{"compound": "wurtzite InN", "system": "(10-10)-oriented surface, 6.1 Å film", "method": "DFT (PBEsol)", "VBM depth below vacuum [eV]": 5.24}
{"compound": "Bi2Sb4S4Te5", "space_group": "Cm, no. 8", "system": "two-dimensional crystal, 1 layer", "method": "rVV10", "VBM depth below vacuum [eV]": 5.40}